Simulation summary

- BeAg₂SiS₄ [Pc], carriers: holes: HSE06 with spin-orbit coupling where it matters, averaged at 300 K, over all directions HSE06 mean hole effective mass mh* 1.53 m_0